Calculated properties

At the DFT (r2SCAN) level, Fe1 P6 Pd1 [#12] shows an E_f of -0.38 eV/atom.
At the DFT-PBEsol level, the (211) Ga1 Mg3 O1 surface [#221] shows a surface energy of 0.94 J m⁻².
According to r2SCAN+rVV10, the (001) Ba1 Bi1 K1 surface [#62] has a surface energy of 0.48 J m⁻².
According to SCAN, Mg1 Rh3 Sb3 Ta1 V1 [#8] has a computed band-gap energy of 0.54 eV.